According to r²SCAN, the BaZnPF (102) surface (space group P4/nmm) (top layer ZnF, then Ba, from the bulk band edges) has an ionization potential of 3.56 eV.

At the r²SCAN level, CeNiSn (space group Pnma) shows a states at Fermi level with spin-orbit coupling of 1.07 per eV per atom.